thermal ALD of Mo on Mo(110) from MoF6, then (CH3)2NNH2, doses: 10 Pa for 2 s then 100 Pa for 10 s, with 5 s purges by a mean-field microkinetic model on rev-vdW-DF2 (worse than guessing on published processes) (remark: this model missed its lab check; no growth of Mo, with solid C favoured; that may be false, as this functional puts deposition too far uphill) => net Mo growth per cycle (100 °C) 0.00 atoms/nm²